{"compound": "orthorhombic GaY₃O₆", "space_group": "#36", "system": "+1% (001) biaxial strain", "method": "DFT-PBEsol", "remark": "doubtful", "harmonic average of the effective mass of holes over crystal directions [m₀]": 1.728}
{"compound": "RuCo3Al4", "space_group": "P4/mmm", "method": "DFT (r2SCAN)", "electronic DOS in a window of about ±0.2 eV centered on the Fermi energy [states/eV per atom]": 0.244}
{"compound": "tetragonal ordered NbMo₀.₅W₀.₅Se₅", "space_group": "#115", "method": "hybrid DFT (HSE06)", "calculated bandgap [eV]": 0.00}
{"compound": "orthorhombic PbNi₄La", "space_group": "#65", "method": "DFT-PBEsol", "formation enthalpy [eV/atom]": -0.22}
{"compound": "rhombohedral Ni₂ZrBaSb₂", "space_group": "#160", "system": "with the lattice vectors of CaZrNi₂Sb₂", "method": "DFT (LDA)", "calculated direct gap E_g,dir [eV]": 0.708}
{"compound": "cubic SnPtMn", "space_group": "#216", "system": "with the lattice vectors of UPtSn", "method": "HSE03", "calculated bandgap [eV]": 0.00}
{"compound": "LiMgFeO3", "space_group": "Imm2", "method": "PET-OMat-S (machine-learned potential)", "Voigt–Reuss–Hill shear modulus [GPa]": 93.96, "Hill Young's modulus E_H [GPa]": 228.5, "ν_H": 0.216, "polycrystalline longitudinal sound velocity [km/s]": 8.061, "v_t (polycrystal) [km/s]": 4.852, "elastic-constant Debye temperature T_D [K]": 757.8}
{"compound": "trigonal AlGa₅As₄Sb₂", "space_group": "#156", "system": "-2.4% (0001) biaxial strain", "method": "N12", "V/N [Å³/atom]": 23.5}